{"formula": "CaB6", "sg": "Pm-3m", "xc": "revTPSS", "stiffness matrix element C33 [GPa]": 441, "stiffness matrix element C44 [GPa]": 40.8, "stiffness matrix element C66 [GPa]": 40.8}
{"formula": "AlLiO6Si2", "sg": "C2/c", "xc": "revPBE", "stiffness matrix element C33 [GPa]": 246, "stiffness matrix element C44 [GPa]": 90.9, "stiffness matrix element C66 [GPa]": 58.7}
{"formula": "NaCl-type lanthanum mononitride", "xc": "MS2", "theoretical bandgap energy [eV]": 0.0}
{"formula": "fluorite europous fluoride", "measured": "formation enthalpy = -1188 kJ/mol, or -4.104 eV/atom", "xc": "r²SCAN+D4", "formation energy per atom [eV atom⁻¹]": -4.1}